| Compound | Space group | Theory | Formation energy [eV atom⁻¹] |
|---|---|---|---|
| monoclinic AgPSe$_{3}$ | C2/m | r2SCAN+rVV10 | -0.10 |
| LiCuP2O6 | C2/c | r2SCAN | -2.06 |